Calculated properties

Q: What does r2SCAN+rVV10 give for the band of the N-H stretch of weakly hydrogen-bonded NH bonded to three Al (one mode per cell) at the reacting site after the step N-H* + SiMe3(NMe2) → N-SiMe3* + HNMe2 on saturated AlN(10-10) with one Al–NH2 bond per topmost Al and one N–H bond per topmost N (0.9 nm² cell) (remark: the product may have lower forms; rough for a hydrogen-bonded group)?
A: The anharmonic wavenumber (Morse estimate) is 3219 cm-1.

Q: What does r²SCAN give for a Zn atom (bonded to 4 O; 3.49 Å from the defect) at an O vacancy holding one H (charge -1; as H on metal; the missing O was bonded to 1 In, 1 Ga and 1 Zn; nearest metals In at 2.0 Å, Zn at 2.1 Å, Ga at 2.6 Å, Ga at 3.2 Å and Zn at 3.5 Å) in amorphous InGaZnO_x (In/Ga/Zn molar ratio 1/2/1) (remark: such values missed their lab check; a learned potential made the glass; metals trap two of the electrons, and in HSE06 such forms are almost never as stable as charge +1; includes a lasting rearrangement of the glass)?
A: The quadrupole coupling C_Q of ⁶⁷Zn is 17.7 MHz and the field-gradient asymmetry η is 0.76.

Q: What does RPBE-D3//r2SCAN+rVV10 give for Zn(iPr)2 adsorbed on hydroxylated α-Al2O3(0001), with 15.3 bridging OH per nm² (coverage 0.73 per nm², intact) (remark: not checked against measurements)?
A: The adsorption energy (negative if bound) is -0.94 eV.

Task: estimate the r²SCAN result for Si-doped InP (F-43m, 6.25% of P sites substituted, 1.2×10²¹ cm⁻³) (periodic array of neutral dopants, at the undoped r2SCAN+rVV10 lattice, no spin-orbit coupling) (remark: not checked against measurements).
Answer: spectral weight kept by the unfolded band (at the Fermi surface) 68 %, share of the band on Si (at the Fermi surface) 11 % and share of the band on the replaced atom before doping (at the Fermi surface) 4.6 %

Q: What does LC-ωPBE-D3(BJ)/SMD//B3LYP-D4 with no outer waters give for the aqueous conversion of [BiF3(H2O)2] (distorted square pyramidal, singlet) to [BiF3] (trigonal pyramidal, singlet) (balanced by liquid water) (remark: not checked against measurements)?
A: The standard Gibbs energy change at 25 °C is -5.5 kJ/mol.

Q: What does PBE0-D3(BJ)//ωB97X-D3(BJ) give for the gas-phase dissociative electron attachment e⁻ + Ru(allyl)I → RuI⁻ + allyl (remark: not checked against measurements)?
A: The thermochemical threshold energy at 0 K is 1.57 eV.

Task: estimate the PBEsol on HSE06 geometries result for a substitutional Rh impurity in diamond cubic silicon (space group Fd-3m) (charge 0, spin 1/2, about C3v symmetry, nucleus: Rh with 4 Si at 2.30 to 2.34 Å, part of the defect, 2.34 Å from the atom with the most spin) (remark: transition-metal guests' couplings missed their lab check; sensitive to the k-mesh; the orbital term is left out, and may be large).
Answer: isotropic ¹⁰³Rh hyperfine coupling a -1.31 MHz and axial ¹⁰³Rh hyperfine coupling b (A∥ = a + 2b) -12.5 MHz

Task: estimate the r2SCAN + Boltzmann transport with a constant relaxation time result for the Li-Ir compound LiIr (space group P-6m2) (r2SCAN structure) (remark: this method missed its lab check on Hall coefficients for a constant mean free path; so anisotropic that a polycrystal's value can lie far from the mean; numerically unsure, as it hardly conducts in one direction).
Answer: ordinary weak-field Hall coefficient at 295 K (negative if electron-like) (field along a) 4.47 ×10⁻¹⁰ m³/C, ordinary weak-field Hall coefficient at 295 K (negative if electron-like) (field along c) 1.69 ×10⁻¹⁰ m³/C and ordinary weak-field Hall coefficient at 295 K (negative if electron-like) (averaged over directions) 3.54 ×10⁻¹⁰ m³/C